Calculated properties

Nb3CeO9 (Pmmm, No. 47) | r2SCAN | V/N 14.0 Å^3/atom
UOS (P4/nmm, No. 129) | PBE | ΔHf -2.37 eV atom⁻¹
TlNa4Cl5 (Cmcm, No. 63) | r2SCAN+rVV10 | net magnetic moment μ 0.00 μB per atom
AuTeBr7 (P-1) | r2SCAN+rVV10 | V/N 33.4 Å^3/atom
Ta2BaO6 (P-31m, No. 162) | r2SCAN | electronic contribution to the dielectric constant from r2SCAN 3.70
Ba2RaCl6 (Immm, No. 71) | DD-r2SCANH with spin-orbit coupling | excess of the smallest direct bandgap over the fundamental bandgap at the DD-r2SCANH level 0.04 eV
FeV2Se4 (I41md) | r2SCAN | maximum local moment m_max 3.51 Bohr magnetons | magnetisation μ0M 0.00 T
C-type AlP3O9 (Cc, No. 9) | r2SCAN+rVV10 | ρ_calc 2.99 g/cc | decomposition energy (negative if stable) -93 meV per atom | cohesive energy 5.67 eV atom⁻¹ [observed: density = 2.9 g/cm³ (monoclinic, single crystal, direct density measurement)]
Th5Pb2O12 (C2/m, No. 12) | PBEsol | V/N 16.1 Å^3/atom
NiMnTa4 (I422, No. 97), no spin | r2SCAN | ΔHf -0.07 eV atom⁻¹
MoO5P (P4/n, No. 85) | r2SCAN+U+rVV10 | ρ_calc 4.32 g/cc | decomposition energy (negative if stable) -44 meV per atom [observed: density = 4.19 g/cm³ (single crystal, X-ray density, X-ray diffraction)]
KF2 (I4/mmm, No. 139) | r2SCAN (remark: the magnetic order is undecided) | net magnetic moment μ 0.33 μB per atom
CuCs3F5 (C2/c, No. 15) | r2SCAN | maximum local moment m_max 0.70 Bohr magnetons | magnetisation μ0M 0.00 T | ferromagnetic stabilization energy relative to the lowest competing magnetic order -31 meV per magnetic atom
rhombohedral NaN3 | r2SCAN | net magnetic moment μ 0.00 μB per atom
NbKSe2 (P63/mmc, No. 194), gap: HSE06, wavelength: 589, thickness: 500 | r2SCAN+rVV10 | calculated Kane energy parameter of the lowest vertical band-to-band transition 2.37 eV
Ga3Pt4 (P4/mmm, No. 123) | r2SCAN | V/N 15.6 Å^3/atom
IrLa2Si3 (Fmmm, No. 69) | PBE | net magnetic moment μ 0.00 μB per atom
Be2KCN3 (Cmcm, No. 63) | r2SCAN+rVV10 | ρ_calc 1.97 g/cc | decomposition energy (negative if stable) 27 meV per atom | cohesive energy 5.23 eV atom⁻¹
SnGeI4F4 (Cmmm, No. 65) | r2SCAN+rVV10 | calculated bandgap energy 0.32 eV
TcMnO3 (R3, No. 146) | r2SCAN+U | net magnetic moment μ 0.00 μB per atom
NiFeGe (Cmcm, No. 63) | r2SCAN | incompressibility 154 GPa
CoFe2TcO6 (R3) | r2SCAN+U | net magnetic moment μ 0.00 μB per atom
La8Y4Pd2In3 (I4/mmm) | r2SCAN | ΔHf -0.41 eV atom⁻¹
CoScSi (P-62m, No. 189) | r2SCAN (remark: the magnetic order is undecided) | maximum local moment m_max 1.36 Bohr magnetons | magnetisation μ0M 0.00 T | magnitude of the spin polarisation of the Fermi-level density of states 0.0 %